Calculated properties

GLLB-SC run on beta-gallium oxide [C2/m, #12] finished: calculated electronic band gap = 4.55 eV; vs lab value: band gap = 4.8 eV (β, 298 K)